Simulation summary

amorphous InGaZnO4 with a low mass density of 5.24 g cm⁻³, Ga atom (bonded to 4 O; 3.85 Å from the defect) at an O vacancy (charge +2; the missing O was bonded to 2 In and 2 Zn; nearest metals Zn at 2.3 Å, In at 2.5 Å, Zn at 3.1 Å, Ga at 3.3 Å and In at 3.3 Å) | r²SCAN (remark: not checked against measurements; a learned potential made the glass; without the cell's charged background, about 0.2 eV higher per unit of positive charge; with the core hole its sign may differ) | Ga 1s BE shift (initial state only) vs. mean Ga BE of the defect-free film -0.03 eV | ΔE_B(Ga 1s, initial state) with respect to the same site in the defect-free cell 0.00 eV